Simulation summary

B2AsSb (space group P-4m2), (001)-plane biaxial strain: -2.25% by LDA -> strain energy 13.92 meV per atom, mean in-plane stress (negative in compression) -6.539 GPa
rock-salt CaSe (space group Fm-3m), +2% biaxial strain in the (001) plane, other dimensions held by PBE+D3 -> strain energy 8.092 meV per atom, mean in-plane stress (negative in compression) 2.365 GPa
B2NAs (space group P-4m2), -3% uniaxial strain along [110] by revTPSS -> strain energy 8.699 meV per atom, axial stress under uniaxial loading (tensile positive) -9.506 GPa
beta′-MgAg, (001)-plane biaxial strain: +3% by PET-MAD-S 1.6 (machine-learned potential) -> strain energy 5.805 meV per atom, mean in-plane stress (negative in compression) 1.864 GPa
ferroelectric sodium nitrite, under +1.5% shear between [010] and [100] by GGA-PBE -> strain energy 0.175 meV per atom, shear stress 0.149 GPa
β-cristobalite silicon(IV) oxide (space group I-42d), (001)-plane biaxial strain: +2% by Vashishta (force field) -> strain energy 1.431 meV per atom, mean in-plane stress (negative in compression) 0.779 GPa
TiCd (space group P4/nmm), (001)-plane biaxial strain: +3% by PET-MAD-S 1.6 (machine-learned potential) -> strain energy 8.599 meV per atom, mean in-plane stress (negative in compression) 2.290 GPa
Al2AsSb (space group P-4m2), -2.4% uniaxial strain along [001] by GGA-PBEsol -> strain energy 2.790 meV per atom, axial stress under uniaxial loading (tensile positive) -1.374 GPa
cubic zirconium(IV) carbide, (001)-plane biaxial strain: +3% by PET-OMAD-S (machine-learned potential) -> strain energy 36.17 meV per atom, mean in-plane stress (negative in compression) 13.91 GPa
zinc-blende GaSb (space group F-43m), +0.75% biaxial strain in the (110) plane by PET-OMAD-S (machine-learned potential) -> strain energy 0.945 meV per atom, mean in-plane stress (negative in compression) 0.715 GPa
calcium dicarbide (space group I4/mmm), (100)-plane biaxial strain: +2.4% by r²SCAN -> strain energy 9.203 meV per atom, mean in-plane stress (negative in compression) 3.768 GPa
L10 AuCu (space group P4/mmm), +1% biaxial strain in the (001) plane by PET-OMat-S (machine-learned potential) -> strain energy 0.333 meV per atom, mean in-plane stress (negative in compression) 0.333 GPa